First-principles data

| Compound | Symmetry | Theory | Theoretical energy band gap [eV] |
|---|---|---|---|
| NbLi2F6 | P312 | r²SCAN | 0.00 |
| Al2NbZr3C2 | P3m1 | HSE | 0.00 |